| Crystal | Space group | System | Functional | Remark | Result |
|---|---|---|---|---|---|
| VSe2 | - | Cl-on-Se substitution (Cl_Se) in a sheet, substitution level 1/24 | DFT (PBEsol) | - | lattice constant a 3.264 Å; height between the outermost atoms 3.202 Å; mean distance from the doped site to its 3 nearest neighbours 2.399 Å; change in area per atom -0.535 % |
| ZrRh5P | P4/mmm | - | r2SCAN meta-GGA | - | lattice constant a 3.907 Å; lattice constant c 6.739 Å |
| FeLiO3 | R-3 | Co-on-Fe substitution (Co_Fe), substitution level 1/8 | r2SCAN meta-GGA | - | lattice constant a 4.821 Å; lattice constant c 13.77 Å; mean distance from the doped site to its 6 nearest neighbours 1.833 Å; change in volume per atom -0.112 % |
| In2Ba2O5 | C2/c | Ge-on-In substitution (Ge_In), substitution level 1/8 | r2SCAN meta-GGA | - | lattice constant a 10.57 Å; lattice constant b 5.908 Å; lattice constant c 10.47 Å; change in volume per atom 0.069 % |
| SnZnCu4 | F-43m | Ga-on-Sn substitution (Ga_Sn), substitution level 1/4 | r2SCAN meta-GGA | - | lattice constant a 6.880 Å; mean distance from the doped site to its 16 nearest neighbours 2.827 Å; change in volume per atom -1.337 % |
| CuUCsS3 | Cmcm | As-on-S substitution (As_S) (6-fold site), substitution level 1/18 | DFT (PBEsol) | - | lattice constant a 3.912 Å; lattice constant b 15.24 Å; lattice constant c 10.12 Å; mean distance from the doped site to its nearest neighbour 2.401 Å; change in volume per atom 0.472 % |
| CdNa2GeO4 | I-4 | - | DFT (PBEsol) | - | lattice constant a 5.138 Å; lattice constant c 8.811 Å; density 4.212 g/cm³; mean distance to the nearest neighbour 1.959 Å; shortest distance between two atoms 1.774 Å |
| RhIr2Nb | P4/mmm | - | r2SCAN meta-GGA | - | lattice constant a 3.896 Å; lattice constant c 3.873 Å |
| Pd4Mn | I4/m | - | DFT (PBEsol) | not the ground state | lattice constant a 6.083 Å; lattice constant c 3.906 Å; density 11.04 g/cm³; mean distance to the nearest neighbour 2.716 Å; shortest distance between two atoms 2.716 Å |
| FeMn2GeN | I4/mcm | Sn-on-Ge substitution (Sn_Ge), substitution level 1/8 | DFT (PBEsol) | doubtful | lattice constant a 5.220 Å; lattice constant c 7.550 Å; mean distance from the doped site to its 8 nearest neighbours 2.610 Å; change in volume per atom 1.766 % |
| ordered Ba0.5Ca0.5AuIn | C2/m | - | r2SCAN meta-GGA | - | lattice constant a 8.457 Å; lattice constant b 4.853 Å; lattice constant c 8.062 Å; density 8.040 g/cm³; mean distance to the nearest neighbour 3.027 Å; mean distance from Ba to its 14 nearest neighbours 3.773 Å |
| InTe-II | - | Hf-on-In substitution (Hf_In), substitution level 1/16 | r2SCAN meta-GGA | - | lattice constant a 6.251 Å; mean distance from the doped site to its 6 nearest neighbours 2.914 Å; change in volume per atom 1.013 % |